- orthorhombic lanthanum dititanate [Cmc2_1, No. 36], niobium dopant on a titanium site (site 2 of 2), 1 out of 8: r2SCAN+D3(BJ)-ATM (remark: doubtful: it includes the strain energy of another functional's geometry) substitution energy 1.99 eV
- monoclinic BiSbTe3 [P2/m, No. 10]: PBE+D3(BJ) volume 32.8 Å³ per atom